TaPd in P4/nmm, Pd-site As (As<sub>Pd</sub>), 1 in 16 | DFT (r2SCAN) | substitution energy: 0.63 eV
ZrSnSe<sub>4</sub> in Pmn2<sub>1</sub>, Zr-site Ti (Ti<sub>Zr</sub>), 1 in 4 | rVV10 | density of states within about 0.4 eV of the Fermi level: 0.382 states/eV per atom